- C18H18Br2N2O2 (space group P-1), at 1 GPa: rVV10 minimum optical phonon frequency ω_min at the Γ point (imaginary modes negative) 43.63 cm⁻¹
- YTaO4 (space group P-4m2), at 2.5 GPa: SevenNet-0 (machine-learned potential) minimum optical phonon frequency ω_min at the Γ point (imaginary modes negative) -117.6 cm⁻¹
- Sr₂Pd₃CuBi₄ (space group P-4m2, no. 115): SevenNet-0 (machine-learned potential) minimum optical phonon frequency ω_min at the Γ point (imaginary modes negative) -40.33 cm⁻¹
- Al₄C₂SSe (space group I-4, no. 82): SOGGA minimum optical phonon frequency ω_min at the Γ point (imaginary modes negative) 152.9 cm⁻¹
- Co₂Cu₇ (space group P-31m, no. 162): MACE-MPA-0 (machine-learned potential) minimum optical phonon frequency ω_min at the Γ point (imaginary modes negative) 94.52 cm⁻¹
- SnMgSSe, 2D sheet: r2SCAN minimum optical phonon frequency ω_min at the Γ point (imaginary modes negative) 30.05 cm⁻¹
- Hg₂PoTe (space group P4/mmm, no. 123), +3% uniaxial strain along [110], other dimensions held: PET-MAD-S 1.6 (machine-learned potential) minimum optical phonon frequency ω_min at the Γ point (imaginary modes negative) 20.66 cm⁻¹
- BaSrAu2S2F2 (space group P4mm): LDA minimum optical phonon frequency ω_min at the Γ point (imaginary modes negative) -73.86 cm⁻¹
- OsO₃ (space group P6/mmm, no. 191): MACE-MPA-0 (machine-learned potential) minimum optical phonon frequency ω_min at the Γ point (imaginary modes negative) 215.6 cm⁻¹
- Nb₃Mo₂Al (space group P4/mmm, no. 123): MACE-MPA-0 (machine-learned potential) minimum optical phonon frequency ω_min at the Γ point (imaginary modes negative) 80.64 cm⁻¹
- HgZnSeTe (space group P3m1): Stillinger-Weber (force field) minimum optical phonon frequency ω_min at the Γ point (imaginary modes negative) 33.61 cm⁻¹
- SbGa₄PAs₄ (space group R3m, no. 160): PET-MAD-S 1.6 (machine-learned potential) minimum optical phonon frequency ω_min at the Γ point (imaginary modes negative) 21.91 cm⁻¹
- Ca₆Sc₂O (space group Fm-3m, no. 225): HSE06 minimum optical phonon frequency ω_min at the Γ point (imaginary modes negative) 82.52 cm⁻¹
- WNi₂ (space group I4/mmm, no. 139): PBEsol minimum optical phonon frequency ω_min at the Γ point (imaginary modes negative) 140.4 cm⁻¹
- Mo₃Ru₂Cu₃ (space group R32, no. 155): HISS minimum optical phonon frequency ω_min at the Γ point (imaginary modes negative) 114.7 cm⁻¹
- ZrAuSn (space group P6₃/mmc, no. 194): PET-OMAD-S (machine-learned potential) minimum optical phonon frequency ω_min at the Γ point (imaginary modes negative) -65.63 cm⁻¹